First-principles data

MgZn₃Se₃Te (space group Imm2) by PET-OMAD-S (machine-learned potential) => lowest zone-center optical phonon frequency (negative if imaginary) 40.89 cm-1
Gd₆GeTe₃Se₂ (space group C2/m) by HSE06 (remark: not the ground state) => net magnetic moment μ 3.62 μ_B/atom